Ni(001) on LiAlO2(100) (γ-LiAlO2 structure) was studied in r2SCAN+rVV10 (remark: this method failed a lab check: a work of adhesion's change between two substrates), where its work of separation W_sep equals 1.35 J/m2 and its W_adh (upper limit 2 × metal surface energy) equals 1.35 J/m2.
The 197Au Mössbauer spectrum of MgAg2Au [No. 119] was studied in r²SCAN, where its Mössbauer quadrupole splitting of gold equals 0.17 mm/s, its V_zz(Au) equals 1.63 ×10²¹ V/m² and its EFG asymmetry parameter η at the Au site equals 0.00.
an Y5Ge3 contact on In2AsP(110) was studied in r2SCAN with HSE06 band edges (remark: this method failed its lab check), where its Schottky barrier height for electrons equals -0.04 eV and its Schottky barrier height for holes equals 0.79 eV.
A V_Sb center in ordered Ga0.25Al0.75Sb [No. 215] was studied in DD-RSH-CAM, where its E(+/-) - E_VBM equals 0.54 eV and its E_CBM - E(+/-) equals 0.69 eV.
Cu2MnTi3Se8 [No. 166] was studied in r2SCAN+SOC, where its magnetic anisotropy energy density equals -0.20 MJ/m³ and its E_MCA equals -0.37 meV per magnetic atom.
Ba2AuZn6Ga [No. 12] was studied in r²SCAN, where its V_zz(Au) equals 8.51 ×10²¹ V/m² and its EFG asymmetry parameter η at the Au site equals 0.83.
Within HSE06+SOC, holes in Y3ScS6 [P21/m] is found to have a thermopower S with 1e+21 carriers/cm³ at 300 K of 5 μV/K.
Within r2SCAN with HSE06's shift, amorphous Sb59Te30S11 (remark: a learned potential made the glass; this method failed a lab check: Tauc gap, between like materials) is found to have a calculated E_Tauc of 0.446 eV.
Within G0W0 from PBE, argyrodite-type Ag7AsS6 (on the r2SCAN structure) is found to have a calculated band gap E_g of 1.45 eV.
Within r2SCAN+rVV10, a film of tetragonal In(110) on monoclinic CaAl4O7(11-1) (remark: this method failed a lab check: work of separation) is found to have a work of separation W_sep of 0.75 J/m2.
Within r2SCAN+SOC, FeCoAlB2 [No. 38] is found to have a magnetic anisotropy energy density of 0.45 MJ/m³, an E_MCA of 0.063 meV per magnetic atom, an anisotropy field of 2.0 T, a magnetic hardness parameter κ of 1.32 and a theoretical limit of the magnetic energy product (BH)_max of 64 kJ/m³.
Within r2SCAN+SOC, BaSr2Sb2 [No. 164] (remark: The undoped crystal's own electrons and holes change the coefficient by 10 μV/K or more up to 10¹⁸ per cm³ at 900 K, and the second set's often at heavier doping and lower temperature too. Those values hang on the gap, and on giving electrons and holes the same relaxation time. r2SCAN usually makes a gap too narrow. HSE06 gives these bands a gap of 1.58 eV) is found to have a Seebeck tensor component S_aa at 600 K without doping of -640 μV/K and a Seebeck tensor component S_cc at 600 K without doping of -83 μV/K.
barytocalcite Ba0.5Ca0.5CO3 (at 300 K) was studied in r²SCAN, where its percentage of the inverse lifetime of heat-carrying phonons due to four-phonon collisions equals 12 and its Wigner coherence term as a percentage of total κ_L equals 22.
Within r2SCAN with HSE06 band edges, an O_i center in Bi12GeO20 [No. 197] (in the growth that favours it most) (remark: further charges may be stable) is found to have a ΔE_f(q = +2) with the Fermi energy at the VBM of 0.14 eV.
A V_H center in C12H16CaK2N12O16 [No. 12] (site 8j at 0.18 0.31 0.17) was studied in r2SCAN+rVV10 with HSE06 band edges, where its no-phonon line energy for electron trapping by the defect in charge state 0 equals 4.26 eV.
Within r2SCAN with HSE06 band edges, a S_N center in Sr2NbN3 [No. 15] (site 8f at 0.17 0.34 0.37) is found to have an E_CBM - E(+/0) of 0.89 eV and an E_CBM - E(0/-) of 0.46 eV.